- NMe3 adsorbed on bare W(110), adsorbed without dissociation, 0.88/nm²: rev-vdW-DF2 shortest bond from adsorbate N to surface W 2.42 Å